First-principles data

With HSE06 on r²SCAN geometries, we obtain for an O atom (bonded to 1 Ga and 2 Zn at 1.85 to 1.97 Å) in amorphous InGaZnO4 (cooled at 270 K/ps) (defect-free, quenched sample 1) (remark: such values missed their lab check; a learned potential made the glass; the sign means little, as η is near 1) a ¹⁷O QCC (C_Q) of 5.49 MHz.

With r²SCAN with semicore states, we obtain for an O atom (bonded to 1 In, 1 Ga and 1 Zn at 1.86 to 2.20 Å) in amorphous In-Ga-Zn oxide (In:Ga:Zn = 3:1:2) (defect-free, quenched sample 4) (remark: such values missed their lab check; a learned potential made the glass) a ¹⁷O QCC (C_Q) of 5.44 MHz.

Calculations on an O atom (bonded to 2 In and 2 Ga; 3.04 Å from the defect) at interstitial H (charge +1; as a hydroxyl; nearest metals In at 2.6 Å, Zn at 2.7 Å, In at 2.7 Å, Ga at 2.7 Å and In at 2.8 Å) in amorphous In-Ga-Zn oxide (In:Ga:Zn = 3:1:1) with HSE06 on r²SCAN geometries (remark: such values missed their lab check; a learned potential made the glass) yield a ¹⁷O QCC (C_Q) of -2.33 MHz.

Calculations on an O atom (bonded to 2 Ga and 1 Zn at 1.83 to 1.93 Å) in non-crystalline In–Ga–Zn oxide with [In]:[Ga]:[Zn] = 2:2:1 (non-defective cell, melt-quench realization 3) with LAK on r²SCAN geometries (remark: such values missed their lab check; a learned potential made the glass) yield a ¹⁷O QCC (C_Q) of 4.60 MHz.